Simulation summary

When Y3ScO6 [#206] is calculated with r2SCAN with HSE06 band edges (remark: only lower bounds), the p-type Fermi-level pinning energy relative to the valence band maximum is 0.71 eV and the n-type pinning energy below the conduction band minimum is -0.12 eV.
We ran DFT-HSE06 on Al on In's site in bixbyite In2O3 [Ia-3] (site 8a at 0 0 0) and found that its trap level E_t − E_v (0/+2) is 0.46 eV and its trap depth E_c − E_t (0/+2) is 2.14 eV.